Task: estimate the PBE0-D3(BJ) on r²SCAN+rVV10 geometries result for the reaction Si-O + NH3 → Si-NH2 + H-O of one molecule with one Si-O bond in BPSG with an atomic ratio B:P:Si = 3:2:14 (modeled as Si28B6P4O75) (at one 1.66 Å bond picked for a low transition state, with the attacked Si bonded to 4 O, and the leaving O to 1 P and 1 Si at an angle of 123° to the bond) (remark: the same calculation in r2SCAN+rVV10 missed its lab check on reaction energies; the glass is a bond-switching model; other bonds change too; includes a lasting rearrangement of the glass).
Answer: E(product) − E(empty glass) − E(free molecule) -0.04 eV